Calculated properties

HSE06 gives a (100) slab of CaLa₂ThN₄ (#139) (slab thickness = 12.8 Å) an ionization potential of 3.2 eV.

HSE06 predicts that the (110) surface of Gd3CuO6 (P-1) (8.8 Å film) has an ionization potential of 6.5 eV.

r2SCAN+rVV10 predicts that a (100) slab of YBiV₂O₈ (#119) (slab thickness = 10.8 Å) has an ionization potential of 7.5 eV.

HISS predicts that a (100) slab of Cs₂AuMnBr₆ (#139) (slab thickness = 7.7 Å) has an ionization potential of 7.6 eV.

HISS+SOC gives an ultrathin sheet of WTe₂ an ionization potential of 4.8 eV.

PBEsol predicts that the (100) surface of tetragonal BaO2 (I4/mmm) (20.8 Å film) has an ionization potential of 3.6 eV.

r²SCAN gives a neutral Sb-on-Te antisite defect (4-fold site) in a sheet of Sb₂Te₅ (35 atoms/cell) an ionization potential of 5.1 eV.

r²SCAN gives a (010) slab of Ag₂CdSiS₃Se (#8) (slab thickness = 11.7 Å) an ionization potential of 6.1 eV.

N12-SX predicts that an ultrathin sheet of SrS₂O₆ (#146) (thickness 1 layer) has an ionization potential of 9.2 eV.

PBEsol predicts that the (010) surface of TbTaO4 (C2/c) (5.5 Å film) has an ionization potential of 5.4 eV.

HSE12s predicts that a (010) slab of Sc₂TiO₅ (#63) (slab thickness = 10.2 Å) has an ionization potential of 8.2 eV.

rVV10 predicts that an ultrathin sheet of InGeTe₃ (#162) (thickness 1 layer) has an ionization potential of 5.4 eV.